Relaxed structures from a DFT study of these cases:
- a 2-atom Co cluster on bare wurtzite ZnO(10-10)
- a single Co adatom on bare wurtzite ZnO(10-10)
- a 3-atom Co cluster on bare wurtzite ZnO(10-10)
- a 4-atom Co cluster on bare wurtzite ZnO(10-10)
- a 5-atom Co cluster on bare wurtzite ZnO(10-10)
- a 6-atom Co cluster on bare wurtzite ZnO(10-10)

They can include metastable forms and reference structures, such as a clean host or a free molecule. Learned potentials proposed many of the starting structures, and made any amorphous part.

A slab (Co6O64Zn64, net moment 12.7 μB), relaxed in rev-vdW-DF2 with the first 64 atoms held:
134
Lattice="12.9027 0 0 0 10.3924 0 0 0 27.8" pbc="T T F"
O 1.607 1.972 2
O 4.833 1.972 2
O 8.059 1.972 2
O 11.284 1.972 2
O 1.607 7.168 2
O 4.833 7.168 2
O 8.059 7.168 2
O 11.284 7.168 2
Zn 1.607 0.163 2.344
Zn 4.833 0.163 2.344
Zn 8.059 0.163 2.344
Zn 11.284 0.163 2.344
Zn 1.607 5.359 2.344
Zn 4.833 5.359 2.344
Zn 8.059 5.359 2.344
Zn 11.284 5.359 2.344
Zn 3.22 2.578 2.815
Zn 6.446 2.578 2.815
Zn 9.671 2.578 2.815
Zn 12.897 2.578 2.815
Zn 3.22 7.774 2.815
Zn 6.446 7.774 2.815
Zn 9.671 7.774 2.815
Zn 12.897 7.774 2.815
O 3.22 4.541 2.964
O 6.446 4.541 2.964
O 9.671 4.541 2.964
O 12.897 4.541 2.964
O 3.22 9.737 2.964
O 6.446 9.737 2.964
O 9.671 9.737 2.964
O 12.897 9.737 2.964
O 3.22 1.941 4.765
O 6.446 1.941 4.765
O 9.671 1.941 4.765
O 12.897 1.941 4.765
O 3.22 7.137 4.765
O 6.446 7.137 4.765
O 9.671 7.137 4.765
O 12.897 7.137 4.765
Zn 3.22 5.179 4.878
Zn 6.446 5.179 4.878
Zn 9.671 5.179 4.878
Zn 12.897 5.179 4.878
Zn 3.22 10.376 4.878
Zn 6.446 10.376 4.878
Zn 9.671 10.376 4.878
Zn 12.897 10.376 4.878
Zn 1.607 2.556 5.675
Zn 4.833 2.556 5.675
Zn 8.059 2.556 5.675
Zn 11.284 2.556 5.675
Zn 1.607 7.752 5.675
Zn 4.833 7.752 5.675
Zn 8.059 7.752 5.675
Zn 11.284 7.752 5.675
O 1.607 4.53 5.758
O 4.833 4.53 5.758
O 8.059 4.53 5.758
O 11.284 4.53 5.758
O 1.607 9.726 5.758
O 4.833 9.726 5.758
O 8.059 9.726 5.758
O 11.284 9.726 5.758
O 1.609 1.939 7.576
O 4.824 1.943 7.606
O 8.082 1.944 7.611
O 11.29 1.937 7.579
Zn 1.631 5.161 7.64
Zn 11.257 5.159 7.639
O 1.613 7.147 7.596
O 4.833 7.128 7.596
O 8.055 7.126 7.594
O 11.276 7.146 7.596
Zn 1.614 10.356 7.648
Zn 11.277 10.355 7.646
Zn 4.846 5.136 7.668
Zn 8.047 5.133 7.668
Zn 4.836 10.349 7.668
Zn 8.049 10.351 7.665
Zn 3.194 2.57 8.542
Zn 6.451 2.557 8.526
Zn 12.901 2.593 8.506
Zn 3.229 7.762 8.519
Zn 6.445 7.76 8.522
Zn 9.658 7.761 8.517
Zn 12.896 7.75 8.505
Zn 9.711 2.56 8.563
O 9.675 4.543 8.631
O 3.217 4.553 8.634
O 12.895 4.576 8.568
O 3.207 9.74 8.647
O 6.444 9.738 8.647
O 9.679 9.739 8.636
O 12.897 9.728 8.627
O 6.446 4.536 8.652
O 0.014 2.019 10.374
Zn 12.877 0.06 10.454
O 6.454 1.935 10.478
O 3.188 1.96 10.461
O 9.745 1.962 10.495
Zn 12.878 5.095 10.456
O 0.003 7.11 10.457
O 3.217 7.133 10.473
O 6.444 7.117 10.466
O 9.654 7.107 10.46
Zn 9.619 10.386 10.54
Zn 3.261 5.136 10.559
Zn 6.449 5.134 10.625
Zn 9.625 5.112 10.555
Zn 3.269 10.387 10.554
Zn 6.441 10.353 10.619
Zn 8.047 7.935 11.145
Zn 4.822 2.725 11.153
Zn 8.091 2.709 11.158
Zn 11.276 7.809 11.172
Zn 1.605 7.874 11.171
Zn 4.843 7.931 11.151
O 1.597 4.596 11.45
Zn 1.593 2.475 11.525
O 8.062 4.543 11.508
O 4.825 4.558 11.502
O 11.279 4.583 11.479
O 11.273 9.691 11.477
O 1.595 9.751 11.52
O 4.817 9.759 11.498
O 8.071 9.763 11.491
Zn 11.345 2.472 11.591
Co 11.741 0.35 13.004
Co 1.05 0.463 12.987
Co 1.061 4.217 13.203
Co 11.751 4.367 13.306
Co 12.547 2.315 13.778
Co 1.811 2.278 14.142

A slab (Co6O64Zn64, net moment 12.2 μB), relaxed in PBEsol with the first 64 atoms held:
134
Lattice="12.9027 0 0 0 10.3924 0 0 0 27.8" pbc="T T F"
O 1.607 1.972 2
O 4.833 1.972 2
O 8.059 1.972 2
O 11.284 1.972 2
O 1.607 7.168 2
O 4.833 7.168 2
O 8.059 7.168 2
O 11.284 7.168 2
Zn 1.607 0.163 2.344
Zn 4.833 0.163 2.344
Zn 8.059 0.163 2.344
Zn 11.284 0.163 2.344
Zn 1.607 5.359 2.344
Zn 4.833 5.359 2.344
Zn 8.059 5.359 2.344
Zn 11.284 5.359 2.344
Zn 3.22 2.578 2.815
Zn 6.446 2.578 2.815
Zn 9.671 2.578 2.815
Zn 12.897 2.578 2.815
Zn 3.22 7.774 2.815
Zn 6.446 7.774 2.815
Zn 9.671 7.774 2.815
Zn 12.897 7.774 2.815
O 3.22 4.541 2.964
O 6.446 4.541 2.964
O 9.671 4.541 2.964
O 12.897 4.541 2.964
O 3.22 9.737 2.964
O 6.446 9.737 2.964
O 9.671 9.737 2.964
O 12.897 9.737 2.964
O 3.22 1.941 4.765
O 6.446 1.941 4.765
O 9.671 1.941 4.765
O 12.897 1.941 4.765
O 3.22 7.137 4.765
O 6.446 7.137 4.765
O 9.671 7.137 4.765
O 12.897 7.137 4.765
Zn 3.22 5.179 4.878
Zn 6.446 5.179 4.878
Zn 9.671 5.179 4.878
Zn 12.897 5.179 4.878
Zn 3.22 10.376 4.878
Zn 6.446 10.376 4.878
Zn 9.671 10.376 4.878
Zn 12.897 10.376 4.878
Zn 1.607 2.556 5.675
Zn 4.833 2.556 5.675
Zn 8.059 2.556 5.675
Zn 11.284 2.556 5.675
Zn 1.607 7.752 5.675
Zn 4.833 7.752 5.675
Zn 8.059 7.752 5.675
Zn 11.284 7.752 5.675
O 1.607 4.53 5.758
O 4.833 4.53 5.758
O 8.059 4.53 5.758
O 11.284 4.53 5.758
O 1.607 9.726 5.758
O 4.833 9.726 5.758
O 8.059 9.726 5.758
O 11.284 9.726 5.758
O 4.827 7.13 7.547
O 8.064 7.13 7.547
O 1.607 1.923 7.57
O 11.285 1.923 7.57
O 4.822 1.952 7.571
O 8.07 1.952 7.571
Zn 1.607 5.162 7.643
Zn 4.824 5.17 7.629
Zn 8.068 5.17 7.629
Zn 11.284 5.162 7.644
O 1.625 7.136 7.582
O 11.265 7.136 7.582
Zn 4.788 10.369 7.611
Zn 8.104 10.368 7.611
Zn 1.609 10.331 7.661
Zn 11.282 10.33 7.661
Zn 6.446 2.584 8.424
Zn 6.445 7.794 8.438
O 6.446 9.765 8.448
Zn 3.206 2.562 8.472
Zn 9.686 2.562 8.472
Zn 12.897 2.575 8.454
Zn 3.254 7.788 8.489
Zn 9.636 7.788 8.491
Zn 12.896 7.757 8.464
O 3.23 4.529 8.584
O 6.446 4.54 8.573
O 9.661 4.53 8.584
O 12.897 4.539 8.577
O 12.897 9.722 8.582
O 3.233 9.753 8.612
O 9.658 9.754 8.613
O 6.444 7.197 10.27
Zn 6.45 10.352 10.281
O 3.228 1.899 10.402
O 9.664 1.9 10.403
O 12.898 1.915 10.375
O 6.447 1.957 10.361
Zn 6.446 5.276 10.398
O 12.896 7.125 10.401
O 3.256 7.165 10.387
O 9.632 7.167 10.39
Zn 3.147 5.218 10.466
Zn 9.745 5.221 10.466
Zn 12.897 5.158 10.538
Zn 12.898 10.339 10.536
Zn 3.286 10.296 10.582
Zn 9.606 10.296 10.584
Zn 1.605 2.734 10.986
Zn 4.826 2.693 11.008
Zn 8.067 2.695 11.009
Zn 11.288 2.733 10.985
Zn 1.619 7.953 10.994
Zn 11.27 7.955 10.995
O 1.614 4.541 11.363
O 4.808 4.545 11.364
O 8.084 4.548 11.365
O 11.277 4.541 11.363
Zn 4.852 7.699 11.429
Zn 8.035 7.71 11.431
O 1.628 9.765 11.366
O 4.965 9.773 11.417
O 7.929 9.77 11.418
O 11.265 9.767 11.366
Co 6.429 9.135 12.648
Co 5.266 5.58 12.866
Co 7.626 5.585 12.864
Co 5.312 7.588 13.871
Co 7.569 7.593 13.869
Co 6.447 5.775 14.698

A slab (Co6O64Zn64, net moment 12.1 μB), relaxed in rev-vdW-DF2 with the first 64 atoms held:
134
Lattice="12.9027 0 0 0 10.3924 0 0 0 27.8" pbc="T T F"
O 1.607 1.972 2
O 4.833 1.972 2
O 8.059 1.972 2
O 11.284 1.972 2
O 1.607 7.168 2
O 4.833 7.168 2
O 8.059 7.168 2
O 11.284 7.168 2
Zn 1.607 0.163 2.344
Zn 4.833 0.163 2.344
Zn 8.059 0.163 2.344
Zn 11.284 0.163 2.344
Zn 1.607 5.359 2.344
Zn 4.833 5.359 2.344
Zn 8.059 5.359 2.344
Zn 11.284 5.359 2.344
Zn 3.22 2.578 2.815
Zn 6.446 2.578 2.815
Zn 9.671 2.578 2.815
Zn 12.897 2.578 2.815
Zn 3.22 7.774 2.815
Zn 6.446 7.774 2.815
Zn 9.671 7.774 2.815
Zn 12.897 7.774 2.815
O 3.22 4.541 2.964
O 6.446 4.541 2.964
O 9.671 4.541 2.964
O 12.897 4.541 2.964
O 3.22 9.737 2.964
O 6.446 9.737 2.964
O 9.671 9.737 2.964
O 12.897 9.737 2.964
O 3.22 1.941 4.765
O 6.446 1.941 4.765
O 9.671 1.941 4.765
O 12.897 1.941 4.765
O 3.22 7.137 4.765
O 6.446 7.137 4.765
O 9.671 7.137 4.765
O 12.897 7.137 4.765
Zn 3.22 5.179 4.878
Zn 6.446 5.179 4.878
Zn 9.671 5.179 4.878
Zn 12.897 5.179 4.878
Zn 3.22 10.376 4.878
Zn 6.446 10.376 4.878
Zn 9.671 10.376 4.878
Zn 12.897 10.376 4.878
Zn 1.607 2.556 5.675
Zn 4.833 2.556 5.675
Zn 8.059 2.556 5.675
Zn 11.284 2.556 5.675
Zn 1.607 7.752 5.675
Zn 4.833 7.752 5.675
Zn 8.059 7.752 5.675
Zn 11.284 7.752 5.675
O 1.607 4.53 5.758
O 4.833 4.53 5.758
O 8.059 4.53 5.758
O 11.284 4.53 5.758
O 1.607 9.726 5.758
O 4.833 9.726 5.758
O 8.059 9.726 5.758
O 11.284 9.726 5.758
O 1.606 1.926 7.592
O 4.821 1.95 7.59
O 8.071 1.95 7.59
O 11.286 1.926 7.592
O 1.624 7.139 7.605
O 4.827 7.133 7.571
O 8.063 7.133 7.572
O 11.266 7.139 7.605
Zn 4.788 10.355 7.636
Zn 8.104 10.355 7.636
Zn 1.604 5.154 7.669
Zn 4.819 5.161 7.65
Zn 8.072 5.162 7.651
Zn 11.287 5.154 7.67
Zn 1.607 10.323 7.686
Zn 11.284 10.323 7.687
Zn 3.208 2.548 8.53
Zn 9.684 2.547 8.531
Zn 6.446 2.567 8.48
Zn 12.897 2.562 8.516
Zn 12.896 7.746 8.528
Zn 6.445 7.77 8.513
O 6.446 9.756 8.501
O 3.228 4.529 8.638
O 6.446 4.537 8.613
O 9.662 4.529 8.639
O 12.897 4.541 8.64
Zn 3.253 7.774 8.551
Zn 9.637 7.776 8.553
O 12.897 9.724 8.643
O 3.232 9.753 8.668
O 9.66 9.754 8.669
O 6.449 1.949 10.427
O 6.442 7.19 10.368
Zn 6.454 10.327 10.351
O 3.227 1.901 10.475
O 9.666 1.903 10.476
O 12.898 1.916 10.454
Zn 3.157 5.198 10.539
Zn 9.735 5.203 10.54
Zn 6.446 5.255 10.453
O 12.895 7.125 10.479
O 3.261 7.16 10.466
O 9.625 7.162 10.469
Zn 12.897 5.148 10.623
Zn 12.898 10.327 10.617
Zn 3.28 10.287 10.656
Zn 9.612 10.289 10.661
Zn 1.606 2.713 11.139
Zn 11.287 2.713 11.139
Zn 1.624 7.923 11.15
Zn 11.264 7.925 11.149
Zn 4.832 2.654 11.161
Zn 8.062 2.661 11.16
O 1.621 4.542 11.48
O 4.824 4.534 11.467
O 8.068 4.541 11.469
O 11.27 4.543 11.48
O 1.629 9.757 11.484
O 4.965 9.784 11.521
O 7.93 9.774 11.521
O 11.266 9.758 11.485
Zn 4.847 7.691 11.556
Zn 8.036 7.711 11.557
Co 6.409 9.166 12.803
Co 5.258 5.54 13.02
Co 7.635 5.556 13.015
Co 5.302 7.565 14.026
Co 7.575 7.585 14.02
Co 6.453 5.737 14.875
